Calculated properties

compound	space group	case	functional	enthalpy of solution of Mn substituting for Mo [eV]	solution energy of Mn on the Mo site at saturation [eV]	Mn_Mo defect relaxation volume ΔV_rel [Å³]
Mo3N2	R-3m	dilute Mn solute	DFT (r2SCAN)	0.09	0.50	-0.1